First-principles data

- tetragonal WSe3 (space group No. 127): HSE06@PBE computed band gap 1.07 eV
- monoclinic ordered Ge0.5625Si0.4375 (space group No. 6), (100)-plane biaxial strain: +1.2%: HSE06@PBE computed band gap 0.65 eV
- monoclinic CdHfO3 (space group No. 8): B3LYP computed band gap 3.92 eV
- hexagonal ScNbAs2 (space group No. 187), pressure: 7.5 GPa: optB88-vdW computed band gap 0.00 eV
- trigonal CaMg2Sb2 (space group No. 164): PBE0@PBE computed band gap 2.03 eV
- monoclinic ordered Sn0.5Ge0.25Si0.25O2 (space group No. 5): PBE0@PBE computed band gap 5.19 eV
- Hf4Ti3N7 (space group R-3m): PBEsol computed band gap 0.00 eV
- monoclinic ordered SnS0.6Se1.4 (space group No. 8), +2.25% shear deformation between [010] and [100]: HSE06@PBE computed band gap 1.19 eV
- monoclinic Hf3Si3N8 (space group No. 6), at the lattice parameters of Ge3Si3N8: PBE0@PBE computed band gap 3.24 eV
- Na3GaF6 (space group Fm-3m): SCAN computed band gap 6.40 eV
- tetragonal MgGeO2 (space group No. 99), pressure: 1 GPa: HSE06@PBE computed band gap 2.11 eV
- hexagonal ThCo2 (space group No. 191): r²SCAN computed band gap 0.00 eV
- monoclinic ordered K0.5Na0.5HS (space group No. 6): HSE06@PBE computed band gap 3.89 eV
- orthorhombic Mn5FeSn2 (space group No. 38), under biaxial strain of +2.4% in the (010) plane, other dimensions fixed: r²SCAN computed band gap 0.00 eV
- orthorhombic ordered Ga0.5Al0.5N (space group No. 26), at the lattice parameters of InAlN2: HSE06@PBE computed band gap 3.02 eV
- orthorhombic Ta2NbAsO10 (space group No. 38), under biaxial strain of +3% in the (001) plane, other dimensions fixed: HSE06@PBE computed band gap 4.26 eV